DFT results

According to transition-state theory on optB88-vdW//r2SCAN+rVV10, the reaction C3H7O* + H2O → iPrOH + OH* at a full inhibitor layer of isopropanol (bound by iPrOH → C3H7O* + ½ H2; 3.8 per nm²) on bare Ru(0001) slab (1.57 nm² supercell, gas pressure 10 Pa) (remark: r2SCAN+rVV10 missed its lab check on layers' densities and losses; a lower path may exist; a structure isn't fully relaxed; includes a rearrangement of the surface; the loss may only thin the layer) has a log10 of the net rate per site in s⁻¹ at 150 °C, for this reaction in the absence of competing ones of -1.3, a log10 of the net rate per site in s⁻¹ at 250 °C, for this reaction in the absence of competing ones of -0.5, a log10 of the net rate per site in s⁻¹ at 350 °C, for this reaction in the absence of competing ones of -0.2 and a log10 of the net rate per site in s⁻¹ at 450 °C, for this reaction in the absence of competing ones of 0.0. According to transition-state theory on HSE06-D3(BJ)//r2SCAN+rVV10, the reaction O-H* + Ru(PhEt)(Et-chd) → O-Ru(Et-chd)(PhEt·H)* (Ru(PhEt)(Et-chd) = (1-ethyl-1,4-cyclohexadiene)(ethylbenzene)ruthenium) on amorphous Ta2O5 with 4.7 OH per nm² (1.27 nm² cell, gas at 10 Pa) (remark: r2SCAN+rVV10 missed its lab check on sticking probabilities; a lower path may exist; one patch of a glass that a learned potential made; the path runs on past a lower product; the product can fall back, so it assumes a further step that takes 1 s; the slab has a lower form; with estimated vibrations) has a log10 of the net rate per site in s⁻¹ at 150 °C, for this reaction in the absence of competing ones of -10.4, a log10 of the net rate per site in s⁻¹ at 250 °C, for this reaction in the absence of competing ones of -8.8, a log10 of the net rate per site in s⁻¹ at 350 °C, for this reaction in the absence of competing ones of -9.4 and a log10 of the net rate per site in s⁻¹ at 450 °C, for this reaction in the absence of competing ones of -10.3. According to transition-state theory on optB88-vdW//r2SCAN+rVV10, the reaction RuO4 → RuO2* + O* + O* on pristine TiC(100) (1.21 nm² supercell, gas pressure 10 Pa) (remark: r2SCAN+rVV10 missed its lab check on sticking probabilities; a structure isn't fully relaxed; its electronic state is in doubt; the path was followed in a higher electronic state) has a log10 of the net rate per site in s⁻¹ at 150 °C, for this reaction in the absence of competing ones of -2.3, a log10 of the net rate per site in s⁻¹ at 250 °C, for this reaction in the absence of competing ones of 0.7, a log10 of the net rate per site in s⁻¹ at 350 °C, for this reaction in the absence of competing ones of 2.7 and a log10 of the net rate per site in s⁻¹ at 450 °C, for this reaction in the absence of competing ones of 3.8. At the transition-state theory on optB88-vdW//r2SCAN+rVV10 level, the reaction SiH3(NiPr2) → SiH2(NiPr2)* + H* (SiH3(NiPr2) = (diisopropylamino)silane) at a full inhibitor layer of aniline (bound by aniline → C6H6N* + ½ H2; 2.7 per nm²) on bare W(110) (1.48 nm² cell, gas at 10 Pa) (remark: not checked against measurements; a higher saddle may lie on the way; an unconfirmed saddle; assumes that the H is carried off; with estimated vibrations) shows a log10 of the net rate per site in s⁻¹ at 150 °C, for this reaction in the absence of competing ones of 4.3, a log10 of the net rate per site in s⁻¹ at 250 °C, for this reaction in the absence of competing ones of 4.3 and a log10 of the net rate per site in s⁻¹ at 350 °C, for this reaction in the absence of competing ones of 4.3. At the transition-state theory on rev-vdW-DF2//r2SCAN+rVV10 level, the reaction Hf(NEtMe)4 → C12H31HfN4* + H* (by C-H scission; Hf(NEtMe)4 = tetrakis(ethylmethylamido)hafnium) on bare W-terminated WC(0001) (0.88 nm² supercell, gas pressure 10 Pa) (remark: this method missed its lab check on sticking probabilities; a lower, reacted state exists; crowded by its periodic images) shows a log10 of the net rate per site in s⁻¹ at 150 °C, for this reaction in the absence of competing ones of 4.1, a log10 of the net rate per site in s⁻¹ at 250 °C, for this reaction in the absence of competing ones of 4.1, a log10 of the net rate per site in s⁻¹ at 350 °C, for this reaction in the absence of competing ones of 4.0 and a log10 of the net rate per site in s⁻¹ at 450 °C, for this reaction in the absence of competing ones of 4.0. At the transition-state theory on optB88-vdW//r2SCAN+rVV10 level, the reaction F* + HfCp(NMe2)3 → NMe2* + Hf(C5H5)F(NMe2)2 (HfCp(NMe2)3 = (cyclopentadienyl)tris(dimethylamido)hafnium) on amorphous HfO₂ surface with 6.7 F atoms per nm² (1.19 nm² supercell, gas pressure 10 Pa) (remark: r2SCAN+rVV10 missed its lab check on sticking probabilities; one patch of a glass that a learned potential made; the saddle may be that of another motion; the slab has a lower form) shows a log10 of the net rate per site in s⁻¹ at 150 °C, for this reaction in the absence of competing ones of 1.2, a log10 of the net rate per site in s⁻¹ at 250 °C, for this reaction in the absence of competing ones of 4.0, a log10 of the net rate per site in s⁻¹ at 350 °C, for this reaction in the absence of competing ones of 4.0 and a log10 of the net rate per site in s⁻¹ at 450 °C, for this reaction in the absence of competing ones of 3.8. At the transition-state theory on HSE06-D3(BJ)//r2SCAN+rVV10 level, the reaction C2H5O* + H2 → EtOH + H* at a full inhibitor layer of ethanol (bound by EtOH + OH* → C2H5O* + H2O; 3.4 per nm²) on amorphous MoO3 with 4.1 OH per nm² (a model of molybdenum's native oxide) (1.46 nm² cell, gas at 10 Pa) (remark: r2SCAN+rVV10 missed its lab check on layers' densities and losses; one patch of a glass that a learned potential made; the loss may only thin the layer) shows a log10 of the net rate per site in s⁻¹ at 150 °C, for this reaction in the absence of competing ones of -16.7, a log10 of the net rate per site in s⁻¹ at 250 °C, for this reaction in the absence of competing ones of -13.1, a log10 of the net rate per site in s⁻¹ at 350 °C, for this reaction in the absence of competing ones of -10.6 and a log10 of the net rate per site in s⁻¹ at 450 °C, for this reaction in the absence of competing ones of -8.9. According to transition-state theory on r2SCAN+rVV10, the reaction EtOH → OEt* + H* (by O-H scission, on the surface's metal atoms; EtOH = ethanol) on bare cubic TaN(100), distorted (1.54 nm² supercell, gas pressure 10 Pa) (remark: this method missed its lab check on sticking probabilities; a structure isn't fully relaxed; the ideal slab's distortion is peculiar to this cell) has a log10 of the net rate per site in s⁻¹ at 150 °C, for this reaction in the absence of competing ones of 4.5, a log10 of the net rate per site in s⁻¹ at 250 °C, for this reaction in the absence of competing ones of 4.5, a log10 of the net rate per site in s⁻¹ at 350 °C, for this reaction in the absence of competing ones of 4.4 and a log10 of the net rate per site in s⁻¹ at 450 °C, for this reaction in the absence of competing ones of 4.1. At the transition-state theory on r2SCAN+rVV10 level, the reaction O-H* + MoO2Cl2 → O-MoO2Cl* + HCl at a full inhibitor layer of phenol (bound by phenol + OH* → C6H5O* + H2O; 4.1 per nm²), less one molecule per cell, on amorphous SiO₂ film surface with an areal OH density of 4.1/nm² (1.45 nm² supercell, gas pressure 10 Pa) (remark: not checked against measurements; one patch of a glass that a learned potential made; the slab has a lower form; with estimated vibrations) shows a log10 of the net rate per site in s⁻¹ at 250 °C, for this reaction in the absence of competing ones of -9.8, a log10 of the net rate per site in s⁻¹ at 400 °C, for this reaction in the absence of competing ones of -7.9 and a log10 of the net rate per site in s⁻¹ at 550 °C, for this reaction in the absence of competing ones of -6.5. According to transition-state theory on HSE06-D3(BJ)//r2SCAN+rVV10, the reaction [C6H5N]H* + Ru(EtCp)2 → [C6H5N]Ru(EtCp)* + EtCpH (Ru(EtCp)2 = bis(ethylcyclopentadienyl)ruthenium) at a full inhibitor layer of aniline (bound by aniline + OH* → C6H6N* + H2O; 4.3 per nm²), less one molecule per cell, on amorphous InGaZnO4 with 6.9 OH per nm² (1.16 nm² cell, gas at 10 Pa) (remark: not checked against measurements; a higher saddle may lie on the way; crowded by its periodic images; one patch of a glass that a learned potential made; the slab has a lower form; with estimated vibrations) has a log10 of the net rate per site in s⁻¹ at 150 °C, for this reaction in the absence of competing ones of -46.3, a log10 of the net rate per site in s⁻¹ at 250 °C, for this reaction in the absence of competing ones of -37.8 and a log10 of the net rate per site in s⁻¹ at 350 °C, for this reaction in the absence of competing ones of -32.0. According to transition-state theory on r2SCAN+rVV10, the reaction Ru(tmm)(CO)3 → Ru(tmm)(CO)2* + CO* (Ru(tmm)(CO)3 = tricarbonyl(trimethylenemethane)ruthenium) at a full inhibitor layer of (dimethylamino)dimethyl(octyl)silane (bound by SiMe2(nOct)(NMe2) → SiC12H28N* + ½ H2; 1.3 per nm²), less one molecule per cell, on bare Cu(111) slab (1.48 nm² supercell, gas pressure 10 Pa) (remark: not checked against measurements; the product can fall back, so it assumes a further step that takes 1 s; with estimated vibrations) has a log10 of the net rate per site in s⁻¹ at 150 °C, for this reaction in the absence of competing ones of 4.1, a log10 of the net rate per site in s⁻¹ at 250 °C, for this reaction in the absence of competing ones of 2.2 and a log10 of the net rate per site in s⁻¹ at 350 °C, for this reaction in the absence of competing ones of -0.2. At the transition-state theory on r2SCAN+rVV10 level, the reaction Mo(CO)3(cht·H)* + H2 → MoH(CO)3* + cht·H2 on amorphous WO3 with 4.1 OH per nm² (a model of tungsten's native oxide), carrying the product of O-H* + Mo(cht)(CO)3 → O-Mo(CO)3(cht·H)* (1.46 nm² supercell, gas pressure 10 Pa) (remark: not checked against measurements; a higher saddle may lie on the way; one patch of a glass that a learned potential made; other bonds change too; the precursor's own reaction is doubtful) shows a log10 of the net rate per site in s⁻¹ at 150 °C, for this reaction in the absence of competing ones of -11.1, a log10 of the net rate per site in s⁻¹ at 250 °C, for this reaction in the absence of competing ones of -8.5, a log10 of the net rate per site in s⁻¹ at 350 °C, for this reaction in the absence of competing ones of -6.7 and a log10 of the net rate per site in s⁻¹ at 450 °C, for this reaction in the absence of competing ones of -5.4.